First-principles data

* β-Si3N4(0001) (6.0 NH2/nm², 6.0 NH/nm²) after adding 5.3 HCl/nm², one impact of a neutral 50 eV Ar atom, normal impact, aimed 0.1 Å from the top Si atom, perpendicular distances of the path 1.22 Å to H 4.1 Å above the top and 0.33 Å to H 3.1 Å above the top, slab temperature 0 K, depth zero at the host's highest atom, positive into the slab, negative above: r²SCAN molecular dynamics (remark: the total energy wasn't well conserved; one trajectory, not a mean) instantaneous slab kinetic energy (t = 24.3 fs) 17.74 eV, instantaneous slab kinetic energy (t = 30.1 fs) 23.20 eV, instantaneous slab kinetic energy (t = 63.2 fs) 19.82 eV, instantaneous slab kinetic energy (t = 150.1 fs) 20.48 eV, instantaneous slab kinetic energy (t = 273 fs) 14.31 eV, instantaneous slab kinetic energy (t = 379.4 fs) 11.88 eV